Q: What does LDA on r²SCAN+rVV10 geometries give for a freestanding (-111)-oriented monoclinic ZrO2 (P21/c) thin film with a thickness of 6 cation layers (bare, doped with 1 N for O and 1 F for O per 44 Å² cell, dopants in the second cation layer) (remark: the same calculation in r2SCAN+rVV10 missed its lab check)?
A: The ΔE_seg referenced to the centre of the slab (negative favours segregation) is -0.114 eV per N.

Task: estimate the r²SCAN on r²SCAN+rVV10 geometries result for a freestanding (001)-oriented monoclinic HfO2 (P21/c) thin film with a thickness of 6 cation layers (2×1 cell, bare, doped with 1 N for O and 1 F for O per 53 Å² cell, dopants in the second cation layer) (remark: the same calculation in r2SCAN+rVV10 missed its lab check).
Answer: ΔE_seg referenced to the centre of the slab (negative favours segregation) -0.031 eV per N

Q: What does r²SCAN on r²SCAN+rVV10 geometries give for an unsupported 6-cation-layer (010) slab cleaved from ferroelectric o-Hf0.5Zr0.5O2 (Pca21) (polar axis c, Hf and Zr in alternate planes, 2×1 cell, bare, doped with 2 N for O and 1 O vacancy per 53 Å² cell, dopants in the second cation layer) (remark: the same calculation in r2SCAN+rVV10 missed its lab check; the doped film is only metastable with the dopants in the middle; includes a rearrangement of a face with the dopants in the middle)?
A: The ΔE_seg referenced to the centre of the slab (negative favours segregation) is -0.116 eV per N.